With DFT-r2SCAN, we obtain for the (011) surface of CuMn2S3 (Ibam) a surface energy of 0.44 J m-2.
Calculations on GaMn3Si2Ti3 (P-62m) with DFT-PBEsol yield a net magnetization of 0.00 μB/atom.
With HSE06 with spin-orbit coupling, we obtain for perovskite BiInO3 (Pna21) a bandgap calculated using HSE06 with SOC of 3.75 eV, a HSE06 spin-splitting energy ΔE at the VBM of 0.000 meV, a Rashba spin-orbit coupling parameter at the top of the valence band in HSE06 of 0.02 eV Å, a spin splitting at the bottom of the conduction band with the HSE06 hybrid functional of 31 meV, a valley splitting Δv of the valence band edge at the HSE06 level of 0.000 meV and a HSE06+SOC band gap indirectness (E_dir − Eg) of 0.12 eV.
With DFT-r2SCAN, we obtain for GaHf2InMn6Zr2 (P-3m1) an E_f of -0.24 eV/atom.
Calculations on BiGeS4 (P-3) with r2SCAN+rVV10 yield a calculated density of 4.84 g/cm3, a decomposition energy (negative if stable) of 84 meV/atom and a cohesion energy of 3.46 eV/atom.
With DFT-r2SCAN, we obtain for the (210) surface of Co3Si5 (I4/m) a surface energy of 1.79 J m-2.
Calculations on Sr2RuO5 (C2/c) with DFT-r2SCAN yield a net magnetization of 0.00 μB/atom.
With DFT-r2SCAN, we obtain for t-O2Zr a mean linear thermal expansion coefficient at room temperature within the full quasi-harmonic approximation (r2SCAN) of 11.5 ppm/°C and a fraction of the positive contribution to thermal expansion canceled by modes with negative Grüneisen parameters at room temperature (r2SCAN) of 0.00 %. Experiment gives O2Zr (P42/nmc) a linear thermal expansion coefficient of 10 10⁻⁶/K (tetragonal, ceramic, yttria-stabilised (Y-TZP)).
Calculations on Mn4AlSnGe (C2/m) with DFT-r2SCAN yield a largest site-resolved magnetic moment of 3.51 μB, a magnetization of 0.00 T, an unsigned degree of spin polarisation at EF of 0.00 % and an energy of the lowest non-ferromagnetic order relative to the ferromagnetic state of -105 meV per magnetic atom.
With DFT-r2SCAN, we obtain for LaMnN2 (C2) an E_f of -1.13 eV/atom.
With DFT-r2SCAN, we obtain for TmSc3O6 (Pcca) an E_f of -3.88 eV/atom.
Calculations on AlLiN4W2 (P-3m1) with DFT-r2SCAN yield a net magnetization of 0.00 μB/atom.
With DFT-r2SCAN, we obtain for SiSrZr (I4/mmm) a largest site-resolved magnetic moment of 0.29 μB, a magnetization of 0.00 T, an unsigned degree of spin polarisation at EF of 0.00 % and an energy of the lowest non-ferromagnetic order relative to the ferromagnetic state of -9 meV per magnetic atom.
With DFT-HSE06, we obtain for AgS2Sc (P3m1) a calculated band gap of 2.57 eV.
Calculations on Al2NiRh (P4/mmm) with the RPA on formation and cohesion (on r2SCAN's orbitals) yield an energy of formation from the elements within the RPA of -0.84 eV/atom and an E_coh (RPA) of 4.93 eV/atom.
Calculations on FeCrV2O8 (P1) with r2SCAN+U yield a calculated minimum direct band gap of 0.79 eV.
With DFT-HSE06, we obtain for Ag2SnTe3 (C2/m) a calculated band gap of 0.00 eV. In the lab, Ag2SnTe3 (phase not stated) shows a band gap of 0.08 eV (electrical).
With r2SCAN, by a search for non-collinear orders, we obtain for MnN2W (R3m) a total magnetic moment allowing for noncollinear order of 0.00 μB per formula unit.
Calculations on Cr2N3W2 (P-3m1) with DFT-r2SCAN yield a modulus of rigidity of 161 GPa and a tensile modulus of 412 GPa.
Calculations on C3V4 (I4/mmm) with DFT-r2SCAN yield a calculated density of 5.71 g/cm3, a cohesion energy of 6.48 eV/atom and a N(EF) of 0.472 per eV per atom.
Calculations on Fe2Si3 (P-4c2) with DFT-r2SCAN yield a net magnetization of 0.00 μB/atom.
Calculations on BeSi2Y2 (Cmcm) with DFT-r2SCAN yield a calculated density of 4.19 g/cm3, a decomposition energy (negative if stable) of 37 meV/atom, a cohesion energy of 5.03 eV/atom and a N(EF) of 0.28 per eV per atom.
Calculations on Sc2Mn3Si (C2) with DFT-r2SCAN yield an E_f of -0.36 eV/atom.
With r2SCAN+rVV10, we obtain for HoMnPS (P21/m) (remark: 4f moments left out) a net magnetization of 0.00 μB/atom.